Calculated properties

The (12-32) surface of Zr8Re (R-3) was studied in DFT (r2SCAN), where its surface energy equals 1.7 J/m².
Within DFT (r2SCAN), PaCoGe (102) (Pnma) (no spin) is found to have a surface energy of 1.6 J/m².
Within DFT (r2SCAN), the (111) surface of pyrochlore Lu2Ti2O7 (Fd-3m) is found to have a surface energy of 1.2 J/m².
Within DFT (r2SCAN), Sc5O6 (11-1) (C2/m) is found to have a surface energy of 1.3 J/m².
Within DFT (r2SCAN), Mn3SnGe2 (11-21) (P6/mmm) is found to have a surface energy of 1.1 J/m².
Within r²SCAN+rVV10, Cd3Se2S (101) (Cc) is found to have a surface energy of 0.5 J/m².
The (110) surface of zinc-blende GeSi (F-43m) was studied in DFT (r2SCAN), where its surface energy equals 1.4 J/m².
The (110) surface of Zr6ON2 (Pnnm) was studied in DFT (r2SCAN), where its surface energy equals 2.0 J/m².
The (001) surface of Hf8C4N3 (C2/m) was studied in DFT (r2SCAN), where its surface energy equals 1.9 J/m².
Within DFT (r2SCAN), Pt3Cu2In3 (310) (Cmcm) is found to have a surface energy of 1.2 J/m².
Within DFT (r2SCAN), ZnWN2 (0001) (R3m) is found to have a surface energy of 1.8 J/m².
Within DFT (r2SCAN), ScInO3 (0001) (R-3) is found to have a surface energy of 1.4 J/m².
Within DFT (r2SCAN), Ba5Pd4S (010) (Immm) is found to have a surface energy of 0.3 J/m².
Within r²SCAN+rVV10, the (11-20) surface of NdSmO3 (R-3) is found to have a surface energy of 1.3 J/m².
Within DFT (r2SCAN), NbZn2 (0001) (P63/mmc) is found to have a surface energy of 2.1 J/m².
Within DFT (r2SCAN), LaTh2CuAs4 (310) (I-42d) is found to have a surface energy of 1.2 J/m².
β-bismuth orthoarsenate (114) was studied in DFT (r2SCAN), where its surface energy equals 0.6 J/m².
Within DFT (r2SCAN), Bi2CoFeO6 (02-21) (R3) is found to have a surface energy of 1.1 J/m².
Zr6RuOs2 (103) (I4/mcm) was studied in DFT (r2SCAN), where its surface energy equals 2.0 J/m².
K2MnV2O7 (201) (P-421m) was studied in r²SCAN+rVV10 (remark: perhaps lowered by a distortion), where its surface energy equals 0.6 J/m².
TiV2Mo6 (5-1-41) (P-31m) was studied in DFT (r2SCAN), where its surface energy equals 3.1 J/m².
Within DFT (r2SCAN), Ta3Re2B2 (061) (Cmmm) is found to have a surface energy of 3.4 J/m².
Within r²SCAN+rVV10, LaOsGe3 (213) (I4mm) is found to have a surface energy of 1.6 J/m².
Within DFT (r2SCAN), ZnAlSiN3 (101) (P21) is found to have a surface energy of 2.0 J/m².
AuZn2 (0001) (P-62m) was studied in DFT (r2SCAN), where its surface energy equals 0.8 J/m².
Within DFT (r2SCAN), the (111) surface of Ca2PdO4 (Pbam) is found to have a surface energy of 1.4 J/m².
gallium orthoniobate (001) (C2/m) was studied in r²SCAN+rVV10, where its surface energy equals 0.9 J/m².
Within r²SCAN+rVV10, PbSnS3 (001) (Pnma) is found to have a surface energy of 0.3 J/m².
Within DFT (r2SCAN), Sr2CaOs9Pt3Sb36 (02-21) (P-3) (remark: may be polar) is found to have a surface energy of 1.0 J/m².
Within DFT (r2SCAN), PbRe4O12 (310) (Im-3m) is found to have a surface energy of 1.0 J/m².
Within DFT (r2SCAN), the (110) surface of RbBiSb (C2/m) is found to have a surface energy of 0.2 J/m².
Within DFT (r2SCAN), LiCuIn2Te4 (110) (I-4) is found to have a surface energy of 0.3 J/m².